Pn-3m SiC2N4(100) on P6222 CrSi2(10-10) was studied in r²SCAN+rVV10, where its shortest film–substrate distance equals 1.83 Å.
Within r²SCAN+rVV10 with HSE06 band edges, Fd-3m Co3O4(111) on Cmc21 Si2N2O(100) is found to have a valence band discontinuity ΔEv (positive if higher in Co3O4) of 1.99 eV and a conduction band discontinuity ΔEc (positive if higher in Co3O4) of -1.46 eV.
Within a dielectric-dependent hybrid + spin-orbit coupling, the Sr0.5Pb0.5GeO3–NaTa0.5Nb0.5O3 heterointerface, pseudomorphic on Sr0.5Pb0.5GeO3(001) (remark: this method failed a lab check: barrier for electrons) is found to have a conduction band discontinuity ΔEc (positive if higher in NaTa0.5Nb0.5O3) of 1.49 eV.
Within r²SCAN+rVV10 with HSE06 band edges, I4/mmm Ba2SnO4(001) on P42/mnm TiO2(100) is found to have a valence band discontinuity ΔEv (positive if higher in Ba2SnO4) of 1.97 eV and a conduction band discontinuity ΔEc (positive if higher in Ba2SnO4) of 3.01 eV.
Within r²SCAN+rVV10 with HSE06 band edges, a vertical HfSeS/In2Se3-oct heterostructure of monolayers is found to have a conduction band discontinuity ΔEc (positive if higher in HfSeS) of 0.657 eV.
Within r²SCAN+rVV10, cubic Pt(111) deposited on monoclinic MnPS3(001) is found to have a shortest film–substrate distance of 2.25 Å and an interface dipole potential of 0.922 eV.
Ge/Si0.4375Ge0.4375Sn0.125 on Ge(001) was studied in HSE06 + spin-orbit coupling, where its conduction band discontinuity ΔEc (positive if higher in Si0.4375Ge0.4375Sn0.125) equals -0.0895 eV, its valence band discontinuity ΔEv (positive if higher in Ge) equals 0.144 eV, its calculated energy gap of Ge equals 0.716 eV and its calculated energy gap of Si0.4375Ge0.4375Sn0.125 equals 0.770 eV.
Within r²SCAN+rVV10, orthorhombic GeSe(001) deposited on monoclinic Cu2GeSe3(010) is found to have an interfacial work of separation of 0.451 J m⁻², a shortest film–substrate distance of 2.40 Å and an interface dipole potential of 0.0285 eV.
Within r²SCAN+rVV10 with HSE06 band edges, the orthorhombic ZrO2(100)/rhombohedral Sb2Te3(0001) heterojunction is found to have a valence band discontinuity ΔEv (positive if higher in ZrO2) of -3.05 eV and a conduction band discontinuity ΔEc (positive if higher in ZrO2) of 2.24 eV.
NaTaO3(001) with a Rh(111) overlayer was studied in r²SCAN+rVV10, where its vertical distance across the interface equals 1.65 Å.
Within r²SCAN+rVV10, tetragonal InGaP2(112) [zincblende (110)] deposited on cubic BaSnO3(110), coincidence cell 3 is found to have an interfacial work of separation of 1.37 J m⁻², a shortest film–substrate distance of 1.94 Å and an interface dipole potential of 0.989 eV.
the ZnO–CdZnO (12.5% Cd) heterointerface, pseudomorphic on GaN(10−10) was studied in HSE06 + spin-orbit coupling (remark: this method failed a lab check: barrier for holes), where its valence band discontinuity ΔEv (positive if higher in ZnO) equals -0.0555 eV.